r²SCAN run on AlPt4La2Ge3 (P-4m2, No. 115), neutral vacant La site, 30-atom cell finished: average outward relaxation of the first-neighbor shell around the defect = -0.023 Å, maximum host-atom displacement = 0.114 Å
r²SCAN run on Ga6RhSr (P4/mmm, No. 123), neutral vacant Ga site (9-fold site), 32-atom cell finished: average outward relaxation of the first-neighbor shell around the defect = -0.050 Å, maximum host-atom displacement = 0.240 Å